Simulation summary

DFT (LDA) run on MgZnCdSe₂Te (No. 36) finished: electron band mass = 0.12 m_0
DFT-PBEsol run on Pb₅SSe₂Te₂ (No. 107) finished: electron band mass = 0.56 m_0
r2SCAN+D3(BJ) run on Cs4Pd2Te3Se (Pm) finished: electron band mass = 0.78 m_0
r2SCAN+rVV10+SOC run on TlInTiF6 (Cm) (remark: doubtful) finished: electron band mass = 4.78 m_0
rev-vdW-DF2 run on Cd2Hg2ZnS5 (I-4m2) finished: electron band mass = 0.06 m_0
GLLB-SC run on Cd4HgSeTe4 (I-4) finished: electron band mass = 0.06 m_0
rev-vdW-DF2 run on hafnium molybdate (No. 164), two-dimensional (2D) nanosheet, number of layers: 2 finished: electron band mass = 0.69 m_0
BEEF-vdW run on CsKAcBiTe₄ (No. 10) finished: electron band mass = 0.25 m_0
DFT-r2SCAN run on caesium dihydrogen arsenate (No. 43) finished: electron band mass = 0.51 m_0
DFT (LDA) run on Ga₂SiSe (No. 122) finished: electron band mass = 0.06 m_0
r2SCAN+rVV10 run on Pt₃SeS₅ (No. 8), two-dimensional (2D) nanosheet, number of layers: 2 (remark: doubtful) finished: electron band mass = 0.38 m_0
OFR2 run on KNa₂Au₃P₂ (No. 166) (remark: doubtful) finished: electron band mass = 0.23 m_0
r2SCAN+rVV10 run on Si4SeS3 (P1) finished: electron band mass = 0.32 m_0
DFT-HSE06 run on Ga₅N₃As₂ (No. 5) finished: electron band mass = 0.11 m_0
r2SCAN+D3(BJ) run on Hf3PtS8 (P2/m) finished: electron band mass = 0.71 m_0
r2SCAN+D4 run on AlGa₃P₂As₂ (No. 2) finished: electron band mass = 0.24 m_0
rMGGAC run on GaAlSe3 (Cmc21) finished: electron band mass = 0.58 m_0
HLE16 run on AgCuIn₂Se₄ (No. 121) finished: electron band mass = 0.13 m_0
DFT (LDA) run on Sn3S4Se2 (C2/m), sheet, 2 layers (remark: doubtful) finished: electron band mass = 0.33 m_0
HSEsol run on Ga2SiTe (I-42d) (remark: doubtful) finished: electron band mass = 0.34 m_0
DFT-HSE06 run on BeMg2SeS2 (Cm) (remark: doubtful) finished: electron band mass = 0.41 m_0
HISS run on ScAgF₄ (No. 14) finished: electron band mass = 0.64 m_0
r2SCAN+rVV10 run on KBiSSe (No. 160) finished: electron band mass = 0.23 m_0
DFT-HSE06 run on NaLi₃H₄Se₄ (No. 3) finished: electron band mass = 0.39 m_0